We ran r2SCAN on Mn7Ir(110) (Fm-3m, no. 225) and found that its surface energy σ is 1.9 J/m2.

We ran r2SCAN+U on FeSbO4 (I4_1md, no. 109) and found that its magnetic moment per atom is 0.0 μ_B/atom.